Calculated properties

Calculations on the reaction O-H* + Ru(EtCp)2 → O-Ru(EtCp)* + EtCpH (Ru(EtCp)2 = bis(ethylcyclopentadienyl)ruthenium) on aminated m-HfO2(001) with 3.8 bridging NH2/nm² and 3.8 bridging OH/nm² (in-plane cell area 1.06 nm²) with r²SCAN+rVV10 (remark: this method missed its lab check on barriers; a higher saddle may lie on the way; crowded by its periodic images; the slab has a lower form) yield an activation energy from the adsorbed state of 2.33 eV and a transition-state energy relative to the separated reactants of 1.34 eV.